First-principles data

Within LMBJ, the scandium gallium aluminum nitride ScGaAlN3 (Imm2, #44) (at 5 GPa) is found to have a computed direct band gap of 3.100 eV.

Within SOGGA11, InGa5P5Sb (P3m1, #156) is found to have a V/N of 22.7 Å3/atom.

Hf4RhZn intermetallic (P4/mmm, #123) (+1% equibiaxial strain in (001)) was studied in r2SCAN+SOC, where its density of states N(E) averaged over approximately E_F ± 0.2 eV equals 0.558 states/eV per atom, its E_strained − E_unstrained equals 2.234 meV atom⁻¹ and its average in-plane stress (σ_xx + σ_yy)/2 (tensile > 0) equals 1.931 GPa.

Within WC, MgYPt4 intermetallic (F-43m, #216) is found to have a density of states N(E) averaged over approximately E_F ± 0.2 eV of 0.435 states/eV per atom.

Y3MoO6 (R-3) was studied in HISS, where its computed VBM–CBM gap equals 3.87 eV.

Within r2SCAN+D3(BJ), Zr3S3Se2Te (Cm, #8) (-1.5% equibiaxial strain in (001)) is found to have a longest Se–neighbour distance in the first coordination sphere of 2.703 Å and a (001) out-of-plane strain of 0.739 %.

L12 CrPt3 (Pm-3m) was studied in PBEsol+DMFT, where its largest local d moment surviving at long times in the paramagnet equals 3.528 μB and its largest instantaneous d-shell moment m_inst equals 3.770 μB.

Within r2SCAN+SOC, La4Pt4SbP3 (Imm2, #44) is found to have a density of states N(E) averaged over approximately E_F ± 0.4 eV of 0.378 states/eV per atom.